r2SCAN meta-GGA predicts that Co4GeSi3 [R3] has a mass density of 7.49 g/cm3, an energy relative to competing phases of 42 meV atom⁻¹, an atomization energy per atom of 4.94 eV/atom and an electronic density of states at the Fermi level N(EF) of 0.17 per eV per atom.
r²SCAN+rVV10 gives ZrO(CO3) [Pbcm] a mass density of 3.70 g/cm3, an energy relative to competing phases of 78 meV atom⁻¹ and an atomization energy per atom of 6.70 eV/atom.
r2SCAN meta-GGA predicts that trigonal InSi₆ [P3̄m1, No. 164] has a mass density of 3.15 g/cm3, an energy relative to competing phases of 10 meV atom⁻¹, an atomization energy per atom of 4.33 eV/atom and an electronic density of states at the Fermi level N(EF) of 0.08 per eV per atom.
r2SCAN meta-GGA gives monoclinic SrScZrN₃ [P2₁/m, No. 11] a mass density of 5.46 g/cm3, an energy relative to competing phases of 31 meV atom⁻¹ and an atomization energy per atom of 6.05 eV/atom.